{"formula": "elementary step NHN* + * → NH* + N* on Ru(10-11)", "xc": "rev-vdW-DF2", "remark": "not checked against measurements", "ΔE of reaction with adsorbates at infinite separation [eV]": -1.69}